First-principles data

1. fluorite-type Al2Au, Mg on the Al site, substituted fraction x = 1/32: r2SCAN+SOC (remark: doubtful) substitution energy 0.12 eV
2. La2PdAu3Ge4 (P-4m2), Al substituting for Ge (site 2 of 3), 1 in 16: PET-OMAD-S (machine-learned potential) substitution energy -0.51 eV
3. Ta3Si5C8 (Pm), Al substituting for Si (site 4 of 5), 1 in 10: r2SCAN+SOC (remark: doubtful: it includes the strain energy of another functional's geometry) substitution energy -0.88 eV
4. PdCu3N (Pm-3m), Pb substituting for Pd, 1 in 8: BEEF-vdW substitution energy 1.85 eV
5. TaPtSe2Te2 (P-3m1), As substituting for Se, 1 in 8: LDA (remark: doubtful: it includes the strain energy of another functional's geometry) substitution energy 0.25 eV
6. orthorhombic MnZn2PN4 (Fmm2), In on the Zn site, substituted fraction x = 1/8: HSE06 (remark: doubtful: it includes the strain energy of another functional's geometry) substitution energy 0.42 eV
7. hexagonal ordered In1.5Al0.5O3 (P-6m2), Se on the O site (next to 4 In), substituted fraction x = 1/18: LDA (remark: doubtful: it includes the strain energy of another functional's geometry) substitution energy 3.34 eV
8. cubic ZnN2O6 (Pa-3), As on the N site, substituted fraction x = 1/8: PBEsol substitution energy -1.14 eV